Simulation summary

- In<sub>2</sub>ScYN<sub>4</sub> (space group I-4m2, tetragonal), biaxially strained by +3% in the (001) plane: r²SCAN strain normal to the (001) plane -2.294 %